{"compound": "tetragonal rutile SnO2", "system": "Mn atom occupying a Sn lattice site, spin magnetic moments of 4 and 3 μB in charge states +1 and 0, respectively", "method": "DD-r2SCAN", "remark": "from an extrapolated curve; such values missed their lab check", "relaxation energy in charge state +1, from the equilibrium geometry of charge state 0 [eV]": 1.11, "Huang–Rhys factor in charge state +1, starting from the geometry of charge state 0": 32}
{"compound": "bare (110)-oriented tungsten surface", "system": "C atom (bonded to 3 H and N; C-N 1.46 Å; one of 4 alike) of intact adsorbed Sn(NMe2)4, coverage 0.88 × 10¹⁴ cm⁻²", "method": "PBEsol ΔSCF on r2SCAN+rVV10 geometries", "remark": "not checked against measurements; at best metastable, as a reacted form is lower", "vacuum-referenced C 1s binding-energy shift (using the adsorbate-free surface work function) relative to C bonded to 3 H and N in gaseous Sn(NMe2)4 [eV]": -0.88}
{"compound": "reaction Ti(N(CH3)2)3(Cp)* + H* → Ti(N(CH3)2)2(Cp)* + HN(CH3)2* on Si-terminated TiSi(210) (axes b < c < a)", "method": "rev-vdW-DF2", "remark": "this method puts whole depositions too far uphill", "surface reaction energy ΔE, each adsorbate in its own cell [eV]": -1.78}
{"compound": "α-quartz SiO2 (10-10) slab, vicinal silanol coverage 7.6 nm⁻²", "system": "etch step (*O)3Si(OH) + HF(g) + HF(g) → (*O)2SiF(OH) + *OH + HF(g) (HF breaking the Si-O back bond, with a second HF as the proton's relay), 1.31 nm² supercell", "method": "r2SCAN+rVV10", "remark": "not checked against measurements; a better way to the gas may need less", "desorption energy of the gas-phase product [eV]": 0.81}
{"compound": "outward diffusion of F at the Al-terminated θ-CuAl2(001) surface", "system": "the most weakly bound atom of an adsorbed layer of 5.5 F atoms/nm² (4 per cell), with the others left on the surface, from its most stable site up to 2.15 Å deep to that on the surface", "method": "RPBE on rescaled rev-vdW-DF2 geometries", "remark": "not checked against measurements; the saddle leads to a state with another adatom moved", "overall barrier height excluding zero-point energy [eV]": 0.42}
{"compound": "HfSiO4", "space_group": "I4_1/amd, tetragonal", "system": "Ti atom occupying a Hf lattice site complexed with an O-site vacancy, charge 0, atom: Ti with 7 O at 2.02 to 2.24 Å, part of the defect", "method": "PBEsol ΔSCF on r2SCAN geometries", "remark": "such values missed their lab check, which had only other elements; less sure, as charge may have moved towards the hole", "Ti 2p core-level binding energy shift relative to substitutional Ti on the Hf site in charge state 0 [eV]": -0.92}
{"compound": "initially bare GaN(10-10), after replacing 2 N by 3 O at 3.0 places per nm²", "system": "reaction 2 N(surface) + 3 H2O(g) → 3 O(surface) + 2 NH3(g), surface unit cell of 0.99 nm²", "method": "rev-vdW-DF2//r2SCAN+rVV10", "remark": "not checked against measurements", "mean differential reaction energy over the range from zero to this coverage [eV]": -2.85, "mean energy change of the reaction on going from 2.0 nm⁻² to this coverage [eV]": -2.54}
{"compound": "theta-Al2O3", "space_group": "C2/m, monoclinic", "system": "O-site vacancy complexed with interstitial H, charge 0, spin 1/2, on the O site with 3 Al at a mean 1.79 Å, about Cs symmetry, nucleus: Al with 1 H at 1.72 Å and 5 O at 1.85 to 2.01 Å, 3.37 Å from the atom with the most spin", "method": "PBEsol on HSE06 geometries", "remark": "this charge is never the stable one; the isotropic part lacks core polarization", "isotropic component of the aluminum-27 hyperfine interaction [MHz]": 260, "b(²⁷Al) = (A∥ − A_iso)/2 [MHz]": 13.7}
{"compound": "elementary step Si2H6* → SiH3SiH2* + H* on NiSi(111) (Ni/Si termination) precovered with 1.9 ethylcyclopentadienyl (EtCp) per nm²", "system": "1.54 nm² surface supercell", "method": "optB88-vdW//rev-vdW-DF2", "remark": "the same calculation in rev-vdW-DF2 missed its lab check on clean surfaces' barriers", "activation barrier relative to the adsorbed reactant [eV]": 0.25, "Ea of the reverse step, with the products adsorbed apart as the reference [eV]": 1.50}
{"compound": "cubic Y2O3", "system": "N atom occupying an O lattice site complexed with a N atom occupying an O lattice site, charge -1, spin 1/2, about C2 symmetry, nucleus: Y with 5 O at 2.24 to 2.37 Å and 1 N at 2.28 Å, 2.28 Å from the atom with the most spin, mean of 2 alike", "method": "PBEsol on HSE06 geometries", "remark": "this charge is never the stable one; the isotropic part lacks core polarization", "⁸⁹Y isotropic hyperfine coupling constant [MHz]": 3.07, "⁸⁹Y uniaxial hyperfine constant (A∥ − a_iso)/2 [MHz]": -0.34}
{"compound": "amorphous GaZnO_x (Ga/Zn = 1/2)", "system": "nearest metal to an H on metal at interstitial H (charge -1)", "method": "HSE06 on r2SCAN geometries", "remark": "such values missed their lab check; a learned potential made the glass; some sites include a lasting rearrangement of the glass; most sites probably have a lower form", "absolute ⁶⁷Zn C_Q (mean of 22 sites where that metal is Zn) [MHz]": 21.9, "⁶⁷Zn C_Q magnitude (min of 22 Zn sites) [MHz]": 11.0, "22-site maximum of the magnitude of C_Q = eQV_zz/h for Zn-67 where the atom in question is Zn [MHz]": 38.7, "⁶⁷Zn C_Q magnitude std. dev. (1σ, 22 Zn sites) [MHz]": 7.1, "mean magnitude of the nuclear quadrupole coupling constant C_Q of ⁶⁷Zn over the 19 sites bonded to 3 O and 1 H [MHz]": 22.0, "mean magnitude of the nuclear quadrupole coupling constant C_Q of ⁶⁷Zn over the 3 sites bonded to 4 O and 1 H [MHz]": 21.0}
{"compound": "the reaction SiH3CH3* → SiH2CH3* + H* on Si-terminated C54-TiSi2(111) precovered with 15.4 F per nm²", "system": "1.36 nm² cell", "method": "RPBE//rev-vdW-DF2", "remark": "the surface itself rearranges; the layer rearranges into a lower form than its reference; the layer has a lower arrangement that the search missed; counts from the reactant's rearranged layer; the top may be too high, as its layer is in a higher form than the reactant's; may include a further rebuilding of the surface; the reactant is unbound in this method, so this means little", "activation barrier relative to the adsorbed reactant [eV]": 2.95}
{"compound": "the reaction Ir(hfac)(CO)2(g) + 5/3 O3(g) → Ir(s) + 5/2 CF2O(g) + 2 CO2(g) + 5/2 CO(g) + HF(g)", "system": "hfac: hexafluoroacetylacetonate", "method": "optB88-vdW//rev-vdW-DF2", "remark": "this method missed its lab check, putting depositions too far uphill", "electronic reaction energy ΔEr [eV]": -10.78, "reaction free energy at 200 °C with each gas at 1 bar [eV]": -14.94, "reaction free energy at 300 °C with each gas at 1 bar [eV]": -15.76, "reaction free energy at 400 °C with each gas at 1 bar [eV]": -16.57}
{"compound": "the gas-phase ligand exchange GeH(CH3)3 + Al(CH3)3 → Ge(CH3)4 + AlH(CH3)2", "method": "ωB97M-V//ωB97X-D3(BJ)", "κ_Eckart (highest TS, 100 °C)": 1, "κ_Eckart (highest TS, 200 °C)": 1, "κ_Eckart (highest TS, 300 °C)": 1, "κ_Eckart (highest TS, 400 °C)": 1}
{"compound": "the aqueous cleavage of the Ge-H bond of GeH2(GeH3)-H (a cluster model of germanium) by OH⁻ with N(CH3)4⁺", "system": "3 further explicit waters, etchant at 1 mol/L, its parts already together, direct path with no adduct", "method": "ωB97M-V/C-PCM//B3LYP-D4", "remark": "this method missed its lab check", "G(reactant complex) − G(separated reactants) at 25 °C [kJ mol⁻¹]": 38.0, "ΔG(INT) relative to isolated reactants (bond cleaved, new group on central atom, T = 25 °C) [kJ mol⁻¹]": 107.1, "relative free energy of the product complex (PC) at 25 °C, with the sum of the isolated reactants set to zero [kJ mol⁻¹]": 15.4}
{"compound": "amorphous InGaO_x (In/Ga = 1/5)", "system": "O atom (bonded to 3 Ga at 1.84 to 1.89 Å) (the 3rd highest in coupling of 3 such), quenched structure 6, no defects", "method": "HSE06 on r2SCAN geometries", "remark": "such values missed their lab check; a learned potential made the glass", "¹⁷O C_Q [MHz]": 5.51}
{"compound": "amorphous InZnO_x (In/Zn = 5/1)", "system": "O atom (bonded to 3 In and 1 Zn; 2.74 Å from the defect) at an O vacancy holding one H (charge +1; as H on metal; the missing O was bonded to 3 In; nearest metals In at 1.9 Å, In at 2.0 Å, In at 2.1 Å, In at 3.6 Å and In at 3.7 Å)", "method": "HSE06 on r2SCAN geometries", "remark": "such values missed their lab check; a learned potential made the glass; the sign means little, as η is near 1", "¹⁷O C_Q [MHz]": 3.32}
{"compound": "MoOCl4 adsorbed on Mo(321) with a precoverage of 7.2 CH3 nm⁻²", "system": "1.11 nm² surface supercell", "method": "rev-vdW-DF2", "remark": "the layer rearranges into a higher form than its reference, and a lower one may exist; the search may have missed a lower arrangement of the layer", "shortest Mo(adsorbate)–Mo(surface) bond length [Å]": 2.62, "closest Cl(ads)–Mo(surf) contact [Å]": 2.47, "closest O(ads)–Mo(surf) contact [Å]": 2.06, "length of the longest Mo-Cl bond within the adsorbed species [Å]": 2.47, "Mo–O bond distance in the adsorbate [Å]": 2.05}
{"compound": "OH/H-terminated Si(100)-(2×1) (one of each per dimer, all OH on the same side of the dimer row)", "system": "C atom (bonded to 2 H, N and C; one of 4 alike) of intact adsorbed Hf(NEtMe)4, coverage 0.42 × 10¹⁴ cm⁻²", "method": "PBEsol ΔSCF on r2SCAN+rVV10 geometries", "remark": "its lab check passed, but had no case like this; the surface is metastable, as it has a lower form; at best metastable, as a reacted form is lower", "C 1s core ionization energy (relative to the vacuum level of the surface with no adsorbate, calibrated using one experimental peak) [eV]": 290.08}
{"compound": "Ti", "space_group": "P6_3/mmc, hexagonal", "system": "free-standing 0.67 nm thick (10-11) film, 6-atomic-layer slab, Ti-terminated on both sides with an unrelaxed first interlayer spacing of 0.37 Å", "method": "PBEsol on rescaled r2SCAN geometries", "remark": "functionals differ widely on its moments", "Fermi-level DOS per atom [states/(eV atom)]": 1.81}
{"compound": "La:HfO2 in the antipolar Pbca phase with 6.25% cation-site substitution and compensating vacancies on 1.56% of the O sublattice, dopants filling adjacent polar-phase (010) cation planes in turn", "system": "no applied stress or strain, modeled with a Hf30La2O63 cell", "method": "r2SCAN+rVV10", "mean atomic charge of La from Bader analysis [e]": 2.14, "mean atomic charge of Hf from Bader analysis [e]": 2.72, "mean atomic charge of O from Bader analysis [e]": -1.36}
{"compound": "gas-phase ion-pair formation e⁻ + As(NEt2)2(OH) → As(NEt2)(OH)⁻ + NEt2⁺ (rearranged) + e⁻", "method": "PBE0-D3(BJ)//ωB97X-D3(BJ)", "remark": "not checked against measurements", "thermochemical onset at 0 K [eV]": 6.74}
{"compound": "HfN", "space_group": "Fm-3m, cubic", "system": "vacancy-mediated Ge diffusion, Hf-site substitutional–vacancy pair, vacancy also on the Hf site", "method": "optB86b-vdW on r2SCAN geometries", "remark": "the same calculation in r2SCAN missed its lab check", "extrinsic diffusion activation energy (fixed vacancy concentration) [eV]": 3.31}
{"compound": "interstitial H at the metastable form of the coincidence interface of C54 TiSi2(001) with N-terminated wurtzite AlN(000-1)", "system": "one solute atom per 0.79 nm², matched at 4:9 surface cells, rotated by 0.1°, AlN strained by 2.5% and 1.9%, with a the shortest axis and c the longest", "method": "r2SCAN", "remark": "this method missed its lab check; an idealized interface, with no sites tried inside the AlN; the clean interface may be only metastable; the conductor would break within itself first; the fracture surfaces are metastable", "free-surface minus interface segregation energy per solute atom (Rice-Wang, negative = embrittling), with the solute on the TiSi2 fracture surface [eV]": -0.23, "areal change in work of separation caused by the solute (negative if embrittling), solute on the TiSi2 fracture surface [J m⁻²]": -0.05}